Calculations on the (100) surface of Zr3SiN [Cmcm] (5.1 Å film) with HSEsol (remark: doubtful: it includes the strain energy of another functional's geometry) yield a specific surface energy of 2.5 J/m².
Calculations on the (010) Rb₂HOBr surface [P2₁/m] (film thickness 8.8 Å) with DFT-r2SCAN yield a specific surface energy of 0.2 J/m².
Calculations on the (100) BaMnFeAs₂ surface [I-4m2] (film thickness 3.9 Å) with HSE03 (remark: doubtful: it includes the strain energy of another functional's geometry) yield a specific surface energy of 0.7 J/m².
Calculations on the (100) MnGa₃ surface [P4₂/mnm] (film thickness 12.3 Å) with DFT-PBEsol yield a specific surface energy of 1.7 J/m².
With DFT (LDA), we obtain for the (001) CsNaZnS₂ surface [C2/c] (film thickness 8.2 Å) (remark: doubtful: it includes the strain energy of another functional's geometry) a specific surface energy of 0.4 J/m².
With DFT-PBEsol, we obtain for the (110) ScZrN₂ surface [P4/mmm] (film thickness 6.8 Å) a specific surface energy of 1.5 J/m².
Calculations on the (111) Ti₆CSb₂ surface [Fm-3m] (film thickness 19.1 Å) with DFT (LDA) (remark: doubtful: it includes the strain energy of another functional's geometry) yield a specific surface energy of 1.7 J/m².
Calculations on the (110) V₃CoNi₂ surface [P4/mmm] (film thickness 8.9 Å) with HISS (remark: doubtful: it includes the strain energy of another functional's geometry) yield a specific surface energy of 2.9 J/m².
Calculations on the (100) La₅RuSe₄ surface [I4/m] (film thickness 9.5 Å) with DFT-r2SCAN yield a specific surface energy of 0.9 J/m².
Calculations on the (100) Cs₄RhO₄ surface [I4/m] (film thickness 12.9 Å) with r2SCAN+D3(BJ) (remark: not the ground state) yield a specific surface energy of 0.5 J/m².
With DFT-HSE06, we obtain for the (11-20) surface of Ti6WO12 [R-3] (9.0 Å film) (remark: doubtful: it includes the strain energy of another functional's geometry) a specific surface energy of 0.8 J/m².
Calculations on the (11-20) surface of RuPt2Al4 [R-3m] (10.5 Å film) with HSE12s+SOC (remark: doubtful: it includes the strain energy of another functional's geometry) yield a specific surface energy of 1.9 J/m².
Calculations on the (010) TiBi₂ surface [Fddd] (film thickness 10.1 Å) with r2SCAN+D3(BJ)-ATM yield a specific surface energy of 0.9 J/m².
With DFT-HSE06, we obtain for the (010) surface of Be2ZnTe3 [Cc] (12.2 Å film) a specific surface energy of 0.4 J/m².
With DFT-PBEsol, we obtain for the (10-10) TaRu₅ surface [P-62m] (film thickness 12.3 Å) a specific surface energy of 3.4 J/m².
With vdW-DF2, we obtain for the (100) Zr₃Al₂ surface [P4₂/mnm] (film thickness 11.4 Å) (remark: doubtful: it includes the strain energy of another functional's geometry) a specific surface energy of 1.6 J/m².
Calculations on the (001) UTcC₂ surface [Pnma] (film thickness 16.4 Å) with HSEsol (remark: doubtful: it includes the strain energy of another functional's geometry) yield a specific surface energy of 3.1 J/m².
With DFT-HSE06, we obtain for the (11-20) CsPbTlBr₆ surface [P312] (film thickness 3.8 Å) a specific surface energy of 0.1 J/m².
Calculations on the (110) ScNi₂Ga surface [Fm-3m] (film thickness 4.2 Å) with BEEF-vdW (remark: doubtful: it includes the strain energy of another functional's geometry) yield a specific surface energy of 1.3 J/m².
With DFT-PBEsol, we obtain for the (110) surface of RuCo2GeSi2 [P4mm] (8.1 Å film) a specific surface energy of 1.2 J/m².
With DFT-r2SCAN, we obtain for the (010) Hf₃Rh₂CuGaAl₂ surface [Amm2] (film thickness 12.4 Å) a specific surface energy of 2.3 J/m².
With HISS, we obtain for the (010) HgZnS₂ surface [Pna2₁] (film thickness 4.0 Å) (remark: doubtful: it includes the strain energy of another functional's geometry) a specific surface energy of 0.3 J/m².
With vdW-DF2, we obtain for the (001) surface of Cu3ZnAl2 [Imma] (18.8 Å film) (remark: doubtful: it includes the strain energy of another functional's geometry) a specific surface energy of 0.3 J/m².
Calculations on the (0001) Ta₂W₃Mo₂ surface [R-3m] (film thickness 12.9 Å) with EAM (force field) yield a specific surface energy of 3.2 J/m².